[r2SCAN ΔSCF on r2SCAN+rVV10 geometries] bare NiAl(110), surface Ni atom (bonded to 6 Al and 4 Ni, and to Ga of the adsorbate; 0.2 Å below the adsorbate-free surface's top heavy atom; one of 2 alike) beside reacted GaEt3 (split into C4H10Ga (on Al and Ni) and C2H5 (on Al and Ni)), coverage 1.08 per nm² (remark: its lab check passed, but had no case like this; other products may be lower): Ni 2p3/2 binding energy (referenced to the Fermi level, calibrated to one measured line) = 852.81 eV, ΔBE(Ni 2p3/2) vs. the substrate peak = -0.07 eV, initial-state term of ΔE_B(Ni 2p3/2) relative to the substrate line = -0.12 eV, final-state relaxation term in BE(Ni 2p3/2) − BE(substrate Ni 2p3/2) = 0.05 eV
[r2SCAN ΔSCF on r2SCAN+rVV10 geometries] bare, unpassivated NiSi(010) (space group No. 62, Pnma setting, b shortest), surface Ni atom (bonded to 4 Si, and to C and Al of the adsorbate; 0.3 Å above the adsorbate-free surface's top heavy atom) beside intact adsorbed AlMe2Cl, coverage 0.89 per nm² (remark: its lab check passed, but had no case like this; the thin slab distorts; the surface is metastable, as it has a lower form; its calibration, in a metal, may not carry over; at best metastable, as a reacted form is lower): Ni 2p3/2 binding energy (referenced to the Fermi level, calibrated to one measured line) = 853.13 eV